Calculated properties

## a-SiO2 with a surface fluorine concentration of 4.1 at./nm², etch step (*O)2SiF2 + ClF3(g) → (*O)SiF3 + *OClF2 (ClF3 breaking the Si-O back bond; once the site has reacted with 1 HF), at the Si that starts bonded to F at 1.56, F at 1.57, O at 1.60 and O at 1.60 Å, whose 1.60 Å bond breaks, 1.45 nm² cell
transition-state theory on RPBE//r2SCAN+rVV10 results
remark: r2SCAN+rVV10 missed its lab check on barriers; a lower path may exist; one patch of a glass that a learned potential made; one site of one small amorphous model; the surface is metastable, as it has a lower form
log₁₀ of the barrier-crossing rate (s⁻¹ per free site) from the gas phase at 25 °C and 1 Torr: -21.0
log₁₀ of the barrier-crossing rate (s⁻¹ per free site) from the gas phase at 250 °C and 1 Torr: -11.9
log₁₀ of the barrier-crossing rate (s⁻¹ per free site) from the gas phase at 600 °C and 1 Torr: -6.8